{"formula": "BaAg2HfSe4", "sg": "No. 23", "case": "(001) face, 12.7 Å thick layer", "xc": "optB88-vdW", "electron affinity [eV]": 3.9}
{"formula": "OsOBr2", "sg": "No. 71", "xc": "HSE06+D3(BJ)", "remark": "doubtful", "theoretical band gap [eV]": 0.5}
{"formula": "AgCu4AuSn2", "sg": "No. 38", "case": "Cu_Au^{0} center, periodic cell with 32 atoms", "xc": "r2SCAN", "density of states within about 0.4 eV of the Fermi level [states/eV per atom]": 0.255}
{"formula": "Ta4W", "sg": "No. 87", "case": "(100) face, 10.9 Å thick layer", "xc": "HSE06", "theoretical band gap [eV]": 0.0}